Computed values

At the HSE06 level, Si4Se5SO2 (C2) (remark: doubtful: it includes the strain energy of another functional's geometry) shows an enthalpy of mixing ΔH_mix from the C2 end members Si2S3O and Si2Se3O of 2.407 meV atom⁻¹.